Compound; System; Method; Remark; Number of broken back bonds per cell
diamond(111), with one H on each top C atom, after adsorbing 2.3 H per nm²; 0.88 nm² supercell; r2SCAN+rVV10; a rebuilt layer, which a real surface needn't reach; 1
Ge(110), H-capped at every top Ge atom, with Cl in place of 0.7 H per nm²; 1.36 nm² supercell; r2SCAN+rVV10; -; 0
rearranged form of fluorinated hexagonal La₂O₃(0001), with F, after replacing 3.3 O per nm² by 2 F each; 1.20 nm² supercell; r2SCAN+rVV10; "a rebuilt layer, which a real surface needn't reach; the slab may be too thin"; 12
initially bare ZrN(100), after replacing 4.8 N per nm² by 3 F each; 0.84 nm² cell; r2SCAN+rVV10; "a rebuilt layer, which a real surface needn't reach; its electronic state is in doubt"; 3
restructured amorphous Si₃N₄ surface with F and NH, at a HF coverage of 0.9 nm⁻²; 1.16 nm² supercell; r2SCAN+rVV10; "a rebuilt layer, which a real surface needn't reach; one patch of a glass that a learned potential made"; 8
initially clean MgO(100) with 11.4 adsorbed HBr molecules per nm²; 1.41 nm² supercell; r2SCAN+rVV10; a rebuilt layer, which a real surface needn't reach; 28